Simulation summary

According to r2SCAN+rVV10, Cs2B12I12 [R-3] has a stiffness coefficient c15 of -1.2 GPa.